Formula & Case & Theory & Remark & Result \\
\hline
methylated amorphous SiO2 (a model of SiOCH), with 2.8 Si-CH3 and 1.4 OH per nm² & (3-aminopropyl)triethoxysilane adsorbed, 1.45 nm² cell & ωB97M-V//r2SCAN+rVV10 & not checked against measurements; one patch of a glass that a learned potential made; the slab may have a lower form & adsorption energy for molecular (undissociated) adsorption, negative if favourable -1.49 eV \\
single Mn atom on freestanding 1H-WS2 monolayer with two adjacent S vacancies in the top S layer & - & rev-vdW-DF2 on r2SCAN+rVV10 geometries & the same calculation in r2SCAN+rVV10 missed its lab check & maximum binding energy over all sites, relative to the free atom (positive = bound) 3.25 eV; energy at the penetration transition state, referenced to the free atom 0.10 eV; energy at the most stable site relative to an adatom on the pristine sheet -2.81 eV; transition-state energy for passing through the sheet, relative to an adatom on the pristine sheet 0.54 eV \\
one W ad-atom on W(110) covered by 1.0 ML of pseudomorphic Pt & - & r2SCAN+rVV10 & the added element's arrangement is assumed & adatom–Pt bond length (shortest) at the most stable site 2.40 Å; adatom z coordinate at its ground-state site, with the clean surface's topmost atom at z = 0 1.55 Å; Bader charge at the lowest-energy site 0.88 e; magnitude of the adatom's Hirshfeld magnetic moment (spin only) at the lowest-energy site 1.00 Bohr magnetons \\
HfO2 with the monoclinic P21/c structure, Al acceptors on 6.25% of the cation sublattice, O-site vacancies (1.56%) providing charge compensation & Hf30Al2O63 SQS supercell, one configuration, matched to the polar phase's (111) plane at +1% biaxial strain, own lowest-energy orientation & r2SCAN+rVV10 & the monoclinic phase is strongly distorted & Born effective charge Z* of Al (average) 3.28 e; Born effective charge Z* of Hf (average) 5.17 e; Born effective charge Z* of O (average) -2.57 e \\
reaction Ti(CH3CH(CH3)O)2(NH)* → Ti(CH3CH(CH3)OH)(CH3CH(CH3)O)N* on N/Ti-terminated TiN(100) & - & harmonic transition-state theory on RPBE//rev-vdW-DF2 & - & log10 of the forward rate constant in s⁻¹ at 200 °C -7.6; log10 of the forward rate constant in s⁻¹ at 300 °C -4.2; log10 of the forward rate constant in s⁻¹ at 400 °C -1.7; log10 kb(300 °C) in s⁻¹, backward reaction 9.3 \\
gas-phase ligand-exchange reaction MoO2F2 + AlI3 → MoO2FI + AlFI2 & - & PBE0-D3(BJ)//ωB97X-D3(BJ) & not checked against measurements & heat of reaction ΔH at 298 K -28.6 kJ mol⁻¹ \\
non-crystalline In–Ga–Zn oxide with [In]:[Ga]:[Zn] = 4:1:1 & O atom (bonded to 4 In; 2.98 Å from the defect) at an O vacancy holding one H (charge +1; as H on metal; the missing O was bonded to 3 In and 1 Zn; nearest metals In at 2.0 Å, In at 2.2 Å, Zn at 2.3 Å, In at 2.4 Å and Zn at 3.2 Å) & LAK on r2SCAN geometries & such values missed their lab check; a learned potential made the glass & nuclear quadrupole coupling constant C_Q of ¹⁷O -1.14 MHz \\
dissociation of an isolated ScOBr molecule into ScBr and O⁻ upon capture of a free electron & - & ωB97M-V//ωB97X-D3(BJ) & not checked against measurements; unsure, as CCSD(T) disagrees; a ground state's spin is unsure & 0 K thermochemical limit for the reaction 5.58 eV \\